Calculated properties

| Formula | Method | Remark | Standard deviation over sites of the Fermi level, counted upwards from the conduction band minimum, at which the ion takes two electrons and parts into a neutral O vacancy and a distant ion (charge +1) [eV] |
|---|---|---|---|
| Cl on O's site in amorphous InGaZnO4 | HSE | a learned potential made the glass; not checked against measurements; some of the neutral vacancies are shallow in r2SCAN, and may ionise in a larger cell | 0.43 |